When Al dissolved in NTa (P-6m2) (rich limits set by the pure elements or spontaneous vacancies, ignoring other compounds) is calculated with RPBE on r2SCAN geometries (remark: the same calculation in r2SCAN missed its lab check; this route is in doubt), the equilibrium activation energy Q for diffusion via Ta vacancies in the Ta-rich limit, measured from its lowest-energy site is 5.68 eV and the Q (V_Ta mechanism, equilibrium, N-rich, from the most stable site) is 3.79 eV. When Au on Si's site next to interstitial H in diamond cubic Si (Fd-3m) (charge +1, spin 1/2, about C1 symmetry, nucleus: Si with 4 Si at 2.35 to 2.36 Å, 3.78 Å from the atom with the most spin) is calculated with DD-PBE0 on HSE06 geometries, the spin-up minus spin-down electron count in the atom's Voronoi cell is 0.029 electrons. When an In atom (neighbours O at 2.12, 2.14, 2.16, 2.18, 2.26 and 2.42 Å; nearest metal In at 3.16 Å; 4.45 Å from the defect) at an O vacancy (charge +1; the missing O was bonded to 1 In, 1 Ga and 1 Zn; nearest metals In at 1.8 Å, Zn at 2.1 Å, Ga at 2.8 Å, In at 3.0 Å and Ga at 3.3 Å) in low-density a-InGaZnO₄ (ρ = 5.24 g/cm³) is calculated with LAK on r2SCAN geometries (remark: not checked against measurements; a learned potential made the glass; the isotropic part lacks core polarization; this form is never the stable one in HSE06), the ¹¹⁵In Fermi contact hyperfine coupling is 66.2 MHz, the principal hyperfine parameter A_ii of ¹¹⁵In (smallest in magnitude) is 65.1 MHz, the intermediate-magnitude principal value of the ¹¹⁵In hyperfine tensor is 65.7 MHz and the ¹¹⁵In hyperfine coupling tensor principal component (largest in magnitude) is 67.6 MHz. When the O-site N dopant in amorphous InGaZnO (In/Ga/Zn = 1/1/2) (at an O site originally bonded to Zn at 1.97 Å, In at 2.12 Å, In at 2.17 Å, In at 2.30 Å) is calculated with DFT-r2SCAN (remark: a learned potential made the glass; not checked against measurements, and a related check on crystals missed; the RPA puts such levels lower in energy; one site in one model), the transition level ε(+/−) measured down from the CBM is 0.77 eV. When gaseous Ru(iPrCp) (name: (isopropylcyclopentadienyl)ruthenium) is calculated with ωB97M-V//ωB97X-D3(BJ) (remark: not checked against measurements), the adiabatic IP is 5.49 eV and the VEA is 0.32 eV. When the 8-cation-layer α-Al₂O₃(0001) slab (corundum, R-3c) in vacuum (indexed on a 4.8 × 4.8 × 13.0 Å cell, at +2% biaxial strain, bare) is calculated with LDA on r2SCAN+rVV10 geometries (remark: not checked against measurements), the surface energy γ (mean of both faces, relative to the equally strained crystal) is 1.78 J/m², the energy relative to the bulk α (corundum, R-3c) phase without strain is 319.5 meV per cation, the energy of the equally strained crystal that it was cut from relative to the bulk α (corundum, R-3c) phase without strain is 36.6 meV per cation and the magnitude of the vacuum potential step across the slab is 0.01 eV. We ran rev-vdW-DF2 on CF2C(O)CHC(CF2)O adsorbed on Cu(111) and found that its net charge of the adsorbed species by Bader analysis is -1.31 e, its ΔΦ (after minus before adsorption) at one adsorbate per 1.41 nm² is 0.47 eV and its wavenumber of the stiffest harmonic adsorbate mode is 3096 cm-1. When an ordered monolayer of the phosphonic acid C12H27O3P (R-PO(OH)2 → RPO3* + H2, R = dodecyl) on bare Ru(0001) substrate (4.54 molecules per nm², 2 per cell) is calculated with rev-vdW-DF2 (remark: this kind of calculation missed its lab check; such tilts were far too large), the average angle between the molecular tails and the surface normal is 36.5 °.